triclinic ordered MnAs1.5P2.5 (P1) by PET-OMat-S (machine-learned potential) (remark: without LO-TO splitting) → highest-frequency Γ mode without LO–TO splitting 444 1/cm
K3In2Br5 (I4/mmm), +1.12% shear strain between [110] and [001] by HSE (remark: without LO-TO splitting) → highest-frequency Γ mode without LO–TO splitting 133 1/cm
orthorhombic S1 Se1 Te4 Zn6 (I222), -2.4% biaxial strain in the (010) plane, other dimensions held by PET-OMat-S+D3(BJ) (machine-learned potential) (remark: without LO-TO splitting) → highest-frequency Γ mode without LO–TO splitting 301 1/cm
tetragonal C2 Cr2 Sr1 (I4/mmm) by GGA-PBEsol (remark: without LO-TO splitting) → highest-frequency Γ mode without LO–TO splitting 623 1/cm